Calculated properties

| crystal | space group | functional | result | experiment |
|---|---|---|---|---|
| cubic lanthanum sesquioxide | Ia-3 | HSE06 | calculated min. direct gap 5.10 eV | La2O3 (C-form, Ia-3): optical gap = 5.6 eV (film, onset of strong absorption, UV absorption edge) |
| monoclinic Ag2CdSnSe2S2 | C2 | HSEsol | calculated min. direct gap 0.95 eV; crystal density 5.48 g/cm³; energy above the convex hull of competing phases 6 meV atom⁻¹ | - |